DFT results

Pnma Ir2Si(001)/R-3m KHoS2(0001) stack by r2SCAN+rVV10 → shortest distance across 3.29 Å, interface dipole 3.07 eV
Fm-3m Au(110)/R-3m B(11-20) stack, lattice match 3 by r2SCAN+rVV10 → shortest distance across 2.13 Å, interface dipole 0.904 eV
Fm-3m Ir(100) on I41/a CaWO4(001) by r2SCAN+rVV10 → shortest distance across 2.03 Å, interface dipole 1.07 eV
P-6m2 NbN(10-10)/Pm-3m KTaO3(100) stack by r2SCAN+rVV10 → shortest distance across 1.89 Å, interface dipole 3.54 eV
P6/mmm ScB2(11-20) on 4H SiC(11-20) by r2SCAN+rVV10 → shortest distance across 1.68 Å, interface dipole -0.950 eV
Fm-3m Al(111)/Fm-3m CaF2(111) stack, lattice match 2 by r2SCAN+rVV10 → shortest distance across 1.93 Å, interface dipole 1.26 eV
Fm-3m Al(100) on Pnma SrZrO3(010) by r2SCAN+rVV10 → shortest distance across 1.84 Å, interface dipole 1.82 eV
I41md TaP(101)/Cm B4C(010) stack by r2SCAN+rVV10 → shortest distance across 1.82 Å, interface dipole 0.417 eV
P-3m1 TiTe2(0001) on Fm-3m Li2S(110) by r2SCAN+rVV10 → shortest distance across 3.15 Å, interface dipole 0.0849 eV
F-43m CdSe(100)/Fd-3m ZnGa2O4(100) stack, lattice match 2 by r2SCAN+rVV10 → shortest distance across 2.29 Å, interface dipole 0.780 eV
I4/m Nb5Se4(100)/Pmc21 AlGaN2(010) [wurtzite (10-10)] stack by r2SCAN+rVV10 → shortest distance across 1.98 Å, interface dipole -0.169 eV
Im-3m Fe(110)/Fm-3m CaO(100) stack by r2SCAN+rVV10 → shortest distance across 2.04 Å, interface dipole 3.25 eV
Fm-3m AgBr(100)/Pm-3m SrZrO3(100) stack by r2SCAN+rVV10 → shortest distance across 2.32 Å, interface dipole 2.09 eV
Fm-3m PtIn2(111)/F-43m BeS(111)A stack, lattice match 2 by r2SCAN+rVV10 → shortest distance across 2.56 Å, interface dipole 0.144 eV
Cmcm CaTi2O4(001) on F-43m BAs(100) by r2SCAN+rVV10 → shortest distance across 2.86 Å
Ccce AuSn4(010)/Fm-3m SrS(100) stack by r2SCAN+rVV10 → shortest distance across 2.66 Å, interface dipole 1.21 eV
Fm-3m Al(100)/C2/c BiVO4(010) stack by r2SCAN+rVV10 → shortest distance across 1.79 Å, interface dipole -0.609 eV
P63/mmc Ti2GaC(0001) on Fm-3m SrO(100) by r2SCAN+rVV10 → shortest distance across 1.90 Å, interface dipole 3.51 eV
F-43m LiZnN(110)/P3121 AlAsO4(01-12) stack by r2SCAN+rVV10 → shortest distance across 1.73 Å
Pm-3m RuAl(110)/Pm-3m KZnF3(100) stack by r2SCAN+rVV10 → shortest distance across 1.89 Å, interface dipole 0.170 eV
F-43m CdTe(111)B/P-421m BaTe3(100) stack by r2SCAN+rVV10 → shortest distance across 2.74 Å
I4/mmm TiH2(101) on Pmc21 AlGaN2(010) [wurtzite (10-10)] by r2SCAN+rVV10 → shortest distance across 2.11 Å, interface dipole -0.00610 eV
Im-3m Na(100)/Pm-3m KZnF3(100) stack by r2SCAN+rVV10 → shortest distance across 2.43 Å, interface dipole -0.609 eV
P63/mmc Sm(0001) on P63mc GaN(0001)A by r2SCAN+rVV10 → shortest distance across 2.16 Å, interface dipole -2.26 eV